| crystal | symmetry | method | remark | E$_{f}$ [eV atom⁻¹] | measured |
|---|---|---|---|---|---|
| ordered Sc$_{0.6}$Al$_{0.4}$N | Immm | WC | doubtful: it includes the strain energy of another functional's geometry | -1.97 | - |
| CrFeNb$_{2}$ | P4/mmm | DFT (PBEsol) | - | -0.05 | - |
| CdSnP2 | R3m | PBEsol+D3(BJ) | doubtful: it includes the strain energy of another functional's geometry | 0.06 | CdSnP2 (I-42d): formation enthalpy -89.8 kJ/mol |
| ordered GeTe$_{0.75}$Se$_{0.25}$ | R3m | DFT-LDA | - | -0.09 | - |